{"compound": "BaCaAs2", "space_group": "P-6m2", "method": "r2SCAN", "remark": "doubtful: the gap is so narrow that the bands may be inverted", "directional harmonic mean hole mass ⟨1/mh*⟩⁻¹ [m_0]": 0.685}